Calculations on Cs2K2TeSe (Imma) with SCAN (remark: doubtful: it includes the strain energy of another functional's geometry) yield an energy of mixing ΔE_mix (reference states: CsKSe and CsKTe, both in space group P4/nmm) of 9.081 meV atom⁻¹.